Mg4Hg6Te3S5Se2 [C2, no. 5]; GGA-PBEsol; energy relative to the composition-weighted average of Mg2Hg3S4Se and Mg2Hg3Te4Se in their I-4m2 forms 25.30 meV/atom
Mg4Hg6Te5S3Se2 [C2]; GGA-PBEsol; energy relative to the composition-weighted average of Mg2Hg3S4Se and Mg2Hg3Te4Se in their I-4m2 forms 32.49 meV/atom